compound  space group  system  method  result
Hf4C2TeSe  R3m  2 + 2 superlattice  DFT (r2SCAN)  volume 16.7 Å³ per atom
HfVSe4  P-3m1  2/2 SL  r2SCAN+D3(BJ)  magnetic moment 0.18 μB per atom
Ir4CoPtNi2  P-4m2  1/1 SL  PET-OMat-S (machine-learned potential)  formation energy 0.00 eV per atom
Y2Pt4PbGe  P-6m2  2/2 SL  DFT (r2SCAN)  density 12.88 g/cm³; mean distance to the nearest neighbour 2.776 Å; lattice constant a 4.481 Å; lattice constant c 18.35 Å; mean distance from Pb to its 6 nearest neighbours 2.756 Å; mean distance from Ge to its 6 nearest neighbours 2.689 Å
Sc4Zn2SeS  Amm2  1/1 SL  DFT (r2SCAN)  mean distance from Se to its 6 nearest neighbours 2.701 Å
MoW  P4/nmm  4 + 4 superlattice  DFT-PBEsol  volume 15.5 Å³ per atom
Cd4CoCu3  P4/mmm  -  r2SCAN-L  density of states within about 0.4 eV of the Fermi level 0.354 states/eV per atom; spin polarisation near the Fermi level -20.15 %; largest spin moment on one atom 1.470 μB
lutetium oxybromide  -  isolated sheet  HISS+SOC  calculated band gap 5.44 eV